Computed values

[optB88-vdW] Nb3Ta2Ti3C4 (space group #156) (remark: doubtful: it includes the strain energy of another functional's geometry): formation energy per atom = -0.63 eV/atom
[DFT (PBE)] HfTiV2O8 (space group Immm): formation energy per atom = -2.76 eV/atom
[PET-OMAD-S (machine-learned potential)] niobium(IV) sulfide (space group #136): formation energy per atom = -0.97 eV/atom [lab value: NbS2 (phase not stated): formation enthalpy = -356 kJ/mol (298.15 K)]
[MACE-MPA-0+D3(BJ) (machine-learned potential)] Al2Ga2AsP3 (space group #6): formation energy per atom = -0.47 eV/atom
[DFT (PBE)] LiAg2 (space group P-3m1): formation energy per atom = -0.13 eV/atom
[PBE+D3(BJ)] Nb2NiS5 (space group #63): formation energy per atom = -1.01 eV/atom
[MACE-MPA-0 (machine-learned potential)] GeTiO3 (space group #148): formation energy per atom = -2.43 eV/atom
[SCAN] Hf2ZrTiN4Br4 (space group Fmm2) (remark: doubtful: it includes the strain energy of another functional's geometry): formation energy per atom = -1.91 eV/atom
[MACE-MPA-0 (machine-learned potential)] In5AlAg6O12 (space group #162): formation energy per atom = -1.32 eV/atom
[r2SCAN meta-GGA] TiSnO4 (space group I-4m2) (remark: doubtful: it includes the strain energy of another functional's geometry): formation energy per atom = -2.57 eV/atom
[DFT (PBE)] hexagonal trisodium bismuthide (space group #194) (remark: doubtful: it includes the strain energy of another functional's geometry): formation energy per atom = -0.39 eV/atom [lab value: formation enthalpy = -0.4936 eV/atom]
[DFT (PBEsol)] Cr8CN3 (space group C222): formation energy per atom = -0.37 eV/atom
[DFT (PBEsol)] HfGe2N4 (space group R3m) (remark: doubtful): formation energy per atom = -0.54 eV/atom
[r2SCAN meta-GGA] V2TaNbS8 (space group Immm) (remark: doubtful: it includes the strain energy of another functional's geometry): formation energy per atom = -0.94 eV/atom
[DFT (PBE)] Sn3SeTe2 (space group #164): formation energy per atom = -0.33 eV/atom
[DFT-LDA] Ti5ZrN6 (space group #12) (remark: doubtful: it includes the strain energy of another functional's geometry): formation energy per atom = -2.23 eV/atom